AlYbLa2Br3 in P4/mmm
functional: r2SCAN+rVV10
elastic shear modulus: 25 GPa
Young's modulus E: 61 GPa

Nb6Sr2BaF20 in C2/c
functional: r2SCAN meta-GGA
elastic shear modulus: 17 GPa
Young's modulus E: 45 GPa

AlRuLi2 in F-43m
functional: r2SCAN meta-GGA
elastic shear modulus: 42 GPa
Young's modulus E: 110 GPa

Ra4Hg4As in P-3m1
functional: r2SCAN+D4
elastic shear modulus: 7 GPa
Young's modulus E: 19 GPa